Calculated properties

| formula | space group | functional | result |
|---|---|---|---|
| orthorhombic LiAmO2 | Pnma | r2SCAN meta-GGA | saturation magnetic polarisation Js 1.29 T; degree of spin polarisation at the Fermi energy 100 % |
| VCrFe6 | Pm-3 | r2SCAN meta-GGA | electronic density of states at the Fermi level N(EF) 0.57 per eV per atom |